Calculated properties

MgMnF6 (R-3, #148), gap: HSE06, wavelength: 226, period: 91, width: 27, height: 137
functional: r²SCAN+U with the gap of HSE06, with independent particles
film's refractive index n at 226 nm: 1.95
film's extinction coefficient k at 226 nm: 0.08